* a free-standing (101) film of 6 cation layers cut from tetragonal (P42/nmc) HfO2, indexed on a 3.6 × 3.6 × 5.2 Å cell, with 2 H2O taken up on each face, doped with 2 N for O and 1 O vacancy per 45 Å² cell, dopants in the second cation layer at the face with the lower vacuum level before doping: PBEsol on r²SCAN+rVV10 geometries (remark: the same calculation in r2SCAN+rVV10 missed its lab check; includes the doped film's leaving its phase) segregation energy from the film's middle (negative if favorable) 0.026 eV per N
* M-phase (P21/c) Hf<sub>0.5</sub>Zr<sub>0.5</sub>O<sub>2</sub> (001) film with 6 layers of metal ions and vacuum on both sides, Hf and Zr in alternate planes, 2×1 cell, bare, doped with 1 N for O and 1 F for O per 53 Å² cell, dopants in the outermost cation layer at the face with the lower vacuum level before doping: r²SCAN on r²SCAN+rVV10 geometries (remark: the same calculation in r2SCAN+rVV10 missed its lab check) segregation energy from the film's middle (negative if favorable) -0.874 eV per N
* a free-standing (001) film of 6 cation layers cut from polar orthorhombic (Pca21) ZrO2, polar axis c, 1×2 cell, with 2 × (OH⁻ added on the positive face and H⁺ added on the negative face), doped with 1 N for O and 1 F for O per 53 Å² cell, dopants in the outermost cation layer at the polarization's positive face: r²SCAN on r²SCAN+rVV10 geometries (remark: the same calculation in r2SCAN+rVV10 missed its lab check; includes a lasting rearrangement of the host) segregation energy from the film's middle (negative if favorable) -1.485 eV per N